{"formula": "a-Ga-Zn-O (cation ratio Ga:Zn = 1:5)", "case": "O atom (bonded to 1 Ga and 2 Zn; 2.93 Å from the defect) at an O vacancy (charge 0; the missing O was bonded to 1 Ga and 3 Zn; nearest metals Ga at 1.4 Å, Zn at 1.7 Å, Zn at 2.0 Å, Zn at 2.3 Å and Zn at 3.4 Å)", "xc": "r2SCAN", "remark": "not checked against measurements; a learned potential made the glass; with the core hole its sign may differ", "O 1s XPS binding energy shift (initial-state approximation) referenced to the mean of all O sites in the defect-free film [eV]": -0.45, "O 1s binding energy shift in the initial-state approximation, relative to the same atom without the defect [eV]": 0.05}